{"formula": "CuZn₂GaTe₄", "sg": "I4̄2m", "xc": "HSE06+D3", "calculated band gap Eg [eV]": 1.87}
{"formula": "Hg₄MnTe₄Se", "sg": "I4̄", "xc": "PBEsol", "weighted surface energy of the Wulff shape [J/m2]": 0.22, "Wulff area fraction of the main facet family [%]": 50, "flatness of the Wulff construction": 1, "elongation ratio of the Wulff shape": 1.263, "Wulff shape sphericity Ψ": 0.90, "5 nm particle formation energy [eV atom⁻¹]": -0.047}
{"formula": "Y5ScN6", "sg": "C2/m", "xc": "r²SCAN+rVV10", "density [g/cm^3]": 5.65, "signed distance to the hull of all other phases (positive above) [meV per atom]": 35, "cohesion energy [eV atom⁻¹]": 6.60}
{"formula": "rocksalt potassium chloride", "xc": "HSE06", "calculated band gap Eg [eV]": 6.60, "experiment": "band gap = 8.4 eV (rocksalt)"}